First-principles data

* Ta2Co (I4/mcm), (101) surface, 5.7 Å film: DFT (PBEsol) average DOS within approximately ±0.2 eV of the Fermi level 1.262 states/eV per atom